Crystal & System & Method & Shortest C–Ru bond length between adsorbate and surface [Å] & Longest C-H bond length in the adsorbate [Å] & C-C bond length of the adsorbed species [Å] & Adsorbate C–O bond length [Å] & Adsorbate O–H bond length [Å] \\
\hline
CH2CH2OH adsorbed on Ru(0001) precovered with 3.1 Me-amd per nm² & 1.59 nm² cell, Me-amd: N,N'-dimethylacetamidinate & rev-vdW-DF2 & 2.15 & 1.14 & 1.54 & 1.42 & 1.00 \\